A neutral phosphorus vacancy in hexagonal Al<sub>5</sub>Ba<sub>5</sub>P (P-6m2) (44-atom supercell, elemental reference states) was studied in MS-PBEl (remark: doubtful: it includes the strain energy of another functional's geometry), where its defect formation enthalpy ΔH<sub>f</sub> equals 2.6 eV. Within optB86b-vdW, a neutral silver vacancy in tetragonal Zn<sub>2</sub>Ag<sub>2</sub>Ca (I4/mmm) (25-atom supercell, elemental reference states) (remark: doubtful: it includes the strain energy of another functional's geometry) is found to have a defect formation enthalpy ΔH<sub>f</sub> of 0.7 eV. A neutral Te vacancy (site 1 of 6) in CdHgZnTe3 (P3m1) (36-atom cell, from the pure elements) was studied in PBEsol, where its defect formation enthalpy ΔH<sub>f</sub> equals 1.9 eV. Within PBEsol, a neutral nitrogen vacancy in cubic Sc<sub>3</sub>MgN (Pm-3m) (35-atom supercell, elemental reference states) is found to have a defect formation enthalpy ΔH<sub>f</sub> of 4.4 eV. Within SevenNet-l3i5 (machine-learned potential), a neutral Ag-on-Cu antisite in Ag4Cu (I4/mmm) (25-atom cell, Cu-rich) is found to have a defect formation enthalpy ΔH<sub>f</sub> of 0.0 eV. A neutral calcium vacancy in trigonal Pd<sub>9</sub>Ca<sub>2</sub>Sb<sub>4</sub> (P-3m1) (45-atom supercell, elemental reference states) was studied in r²SCAN+SOC (remark: doubtful: it includes the strain energy of another functional's geometry), where its defect formation enthalpy ΔH<sub>f</sub> equals 2.4 eV. Within HSE06, a neutral O interstitial in BaYCu2Ge2 (P-3m1) (24-atom cell, from the pure elements) (remark: doubtful: it includes the strain energy of another functional's geometry) is found to have a defect formation enthalpy ΔH<sub>f</sub> of -3.4 eV. Within PBEsol, a neutral O interstitial in ScHf3N2 (P-3m1) (36-atom cell, from the pure elements) is found to have a defect formation enthalpy ΔH<sub>f</sub> of -5.3 eV.